Simulation summary

- pristine monoclinic HfO<sub>2</sub>(-111), surface Hf atom (bonded to 6 O, and to C of the adsorbate; 0.9 Å below the adsorbate-free surface's top heavy atom; one of 2 alike) beside the adsorbed product of the step CCTBA → CO* + C11H10Co2O5* (CCTBA dissociates at its Co-C bond), adsorbed at an areal density of 0.76/nm²: HSE06 ΔSCF on r2SCAN+rVV10 geometries (remark: its lab check passed, but had no case like this; its calibration, in a metal, may not carry over; the product may have lower forms; less sure, as electrons probably drifted into a level that the hole pulls down; less sure for a transition metal in a compound) Hf 4f7/2 binding energy (referenced to the vacuum level of the adsorbate-free surface, calibrated to one measured line) 21.42 eV